Simulation summary

[PET-OMat-S (machine-learned potential)] TaZrTeS3 (Pm) (remark: doubtful: it includes the strain energy of another functional's geometry): excess enthalpy over a mechanical mixture of P2/m TaZrS4 and P2/m TaZrTe4 = 7.822 meV/atom